{"compound": "ThAs2", "space_group": "P4/nmm", "method": "r2SCAN", "average imaginary part of the interband relative permittivity (800–2500 nm)": 20}
{"compound": "triclinic WRh₃Pt intermetallic", "space_group": "P1̄", "method": "r2SCAN", "average imaginary part of the interband relative permittivity (800–2500 nm)": 87}
{"compound": "monoclinic NiAuZn intermetallic", "space_group": "P2₁/m", "method": "r2SCAN", "average imaginary part of the interband relative permittivity (800–2500 nm)": 33}
{"compound": "V2Ni9Pt", "space_group": "P4/mmm", "method": "r2SCAN", "average imaginary part of the interband relative permittivity (800–2500 nm)": 79}